Formula; Symmetry; Theory; Result
Tl2FeCl2F2; C2/m; r2SCAN+U+rVV10; "depth of the monolayer conduction band minimum below the vacuum level 2.28 eV; layer thickness z_max − z_min from atomic coordinates 3.87 Å; bulk interlayer spacing 6.54 Å; closest interlayer contact distance 3.48 Å"
BiSbAs; C2/m, no. 12; r2SCAN+rVV10; "depth of the monolayer conduction band minimum below the vacuum level 3.74 eV; layer thickness z_max − z_min from atomic coordinates 1.82 Å; bulk interlayer spacing 3.84 Å; closest interlayer contact distance 3.29 Å"
Y2CBr2; P-3m1, no. 164; r2SCAN+rVV10; "depth of the monolayer conduction band minimum below the vacuum level 4.70 eV; layer thickness z_max − z_min from atomic coordinates 6.51 Å; monolayer strain on release from the crystal 0.0 %; bulk interlayer spacing 9.73 Å; closest interlayer contact distance 3.88 Å"
BiSbS3; C2/m; r2SCAN+rVV10; "depth of the monolayer conduction band minimum below the vacuum level 4.24 eV; layer thickness z_max − z_min from atomic coordinates 9.30 Å; bulk interlayer spacing 8.39 Å; closest interlayer contact distance 3.32 Å"
MnMoTeO6; P2_12_12, no. 18; r2SCAN+U+rVV10; "depth of the monolayer conduction band minimum below the vacuum level 4.76 eV; layer thickness z_max − z_min from atomic coordinates 7.64 Å; bulk interlayer spacing 8.88 Å; closest interlayer contact distance 2.88 Å"
SrTe2F10; C2/c; r2SCAN+rVV10; "depth of the monolayer conduction band minimum below the vacuum level 1.83 eV; layer thickness z_max − z_min from atomic coordinates 6.50 Å; bulk interlayer spacing 7.91 Å; closest interlayer contact distance 2.82 Å"